Computed values

crystal & space group & case & theory & remark & result & experiment \\
\hline
tetragonal RbNaZn$_2$P$_2$ & P4mm & - & r2SCAN+D4 & without LO-TO splitting & top zone-centre optical mode 301 cm⁻¹ & - \\
Ni2SnSb & R-3m & - & AM05 & - & N(E) within ~0.2 eV of E$_F$ 0.631 states/eV per atom; mean carrier speed at the Fermi energy 7.279 10⁵ m/s & - \\
TaPtGe & P21/m & on the lattice of VPtGe & r²SCAN & - & calculated band gap E$_g$ 0.0 eV & - \\
trigonal AlBNP & P3m1 & - & HSE & - & calculated band gap E$_g$ 2.1 eV & - \\
tetragonal LaTi$_5$Al$_4$ & P4/mmm & - & PET-OMat-S (machine-learned potential) & - & lowest zone-center optical phonon frequency (negative if imaginary) 70.30 cm⁻¹ & - \\
orthorhombic ZrTi$_2$O & Cmmm & - & DFT-LDA & - & lowest zone-center optical phonon frequency (negative if imaginary) 192.5 cm⁻¹ & - \\
monoclinic WTaGeSi$_3$ & Cm & - & HSE & - & N(E) within ~0.2 eV of E$_F$ 0.195 states/eV per atom & - \\
tetragonal Al$_5$P$_2$AsN$_2$ & I-4m2 & - & HSE & - & calculated band gap E$_g$ 1.8 eV & - \\
trigonal Ni$_3$Co$_4$Ge$_2$ & P-3m1 & - & r²SCAN & doubtful & single-crystal elastic constant C44 57.22 GPa; Poisson's ratio (Hill) 0.352; longitudinal sound speed in the polycrystalline material 5.399 km/s; aggregate shear-wave velocity V$_S$ 2.580 km/s; Debye temperature from elastic wave velocities 385.8 K & - \\
trigonal InGa$_5$As$_6$ & P31m & - & HSE & - & lowest zone-center optical phonon frequency (negative if imaginary) 57.37 cm⁻¹ & - \\
trigonal HfZrSe$_3$Te & P3m1 & - & N12-SX & - & N(E) within ~0.2 eV of E$_F$ 0.096 states/eV per atom & - \\
AlB2-type NbB$_2$ & - & - & r²SCAN & - & electrical resistivity at 300 K 10 μΩ·cm & resistivity = 12 μΩ cm (C32, hexagonal) \\
tetragonal NbWMo$_2$ & P4/mmm & - & MACE-MPA-0 (machine-learned potential) & - & arithmetic mean of the Voigt and Reuss shear moduli 118.3 GPa; E$_{VRH}$ 313.5 GPa; single-crystal elastic constant C11 444.9 GPa; single-crystal elastic constant C12 269.5 GPa; single-crystal elastic constant C13 180.3 GPa; single-crystal elastic constant C33 539.3 GPa & - \\
orthorhombic ScGaAlN$_3$ & Imm2 & -1.5% uniaxial strain along [010] & WC & - & calculated band gap E$_g$ 1.5 eV & - \\
cubic ScAuCo$_4$ & F-43m & - & GGA-PBEsol & - & single-crystal elastic constant C44 82.52 GPa; largest atomic spin magnetic moment 1.522 μ_B; Poisson's ratio (Hill) 0.320; longitudinal sound speed in the polycrystalline material 5.285 km/s; aggregate shear-wave velocity V$_S$ 2.722 km/s; Debye temperature from elastic wave velocities 387.7 K & - \\
rhombohedral ordered PbS$_{0.8}$Te$_{0.2}$ & R-3m & -1% biaxial strain in the (11-20) plane & GGA-PBEsol & - & calculated minimum direct band gap 0.239 eV & - \\
YZn3Co2 & Cmmm & - & PET-OMat-S (machine-learned potential) & - & volume per atom 16 Å3/atom & - \\
monoclinic Ca$_3$Ga$_2$As$_4$ & C2/c & on the lattice of Ca3Ga2P4 & r²SCAN & - & lowest zone-center optical phonon frequency (negative if imaginary) 72.43 cm⁻¹ & - \\
CoRh3O8 & R-3m & - & r2SCAN+rVV10 & - & magnetization M 0.2 μB/atom & - \\
orthorhombic AlVO$_4$ & Cmcm & - & HSE06+BSE & - & binding energy E$_b$ of the lowest-energy direct exciton 1.244 eV; optical gap (lowest bright exciton) 3.559 eV; refractive index n at 589 nm with electron-hole interaction 2.133 & - \\
orthorhombic NbAsS & Immm & - & GGA-PBEsol & - & volume per atom 17 Å3/atom & - \\
tetragonal PdNiSn & P4/nmm & - & BEEF-vdW & - & heat of formation -0.3 eV atom⁻¹ & - \\
monoclinic BaBi$_2$S$_2$O$_4$ & C2 & - & GGA-PBEsol & doubtful & hole effective mass (harmonic mean over directions) 1.881 m_e & - \\
triclinic OsSi$_4$P$_4$ & P1 & -3% uniaxial strain along [010] & TASK & - & calculated band gap E$_g$ 1.7 eV & - \\